The reaction N-H* + Zr(NMe2)4 → N-Zr(NMe2)3* + HNMe2 (first ligand exchange) on Si(100)-(2×1), with one NH2 and one H on each dimer, and every NH2 on the same side of the row (1.18 nm² cell) was studied in r2SCAN+rVV10 (remark: its k-points omit Γ, so the gap may be too wide), where its position of the reacted slab's lowest empty electronic state relative to E<sub>vac</sub> after release of any product gas equals -2.56 eV.